First-principles data

ZnEt2 adsorbed on Ge(110), with one H on each top Ge atom, coverage 0.74 per nm², intact by r2SCAN+rVV10 → deformation energy of the surface 0.01 eV, deformation energy of the adsorbate 0.01 eV, interaction energy of the deformed adsorbate and surface -0.48 eV, nonlocal dispersion term of the adsorption energy -0.29 eV
SiHMe3 adsorbed on Si(111), with one Cl on each top Si atom, molecular adsorption, coverage 0.87 nm⁻² by r2SCAN+rVV10 → deformation energy of the surface 0.00 eV, deformation energy of the adsorbate 0.00 eV, interaction energy of the deformed adsorbate and surface -0.28 eV, nonlocal dispersion term of the adsorption energy -0.21 eV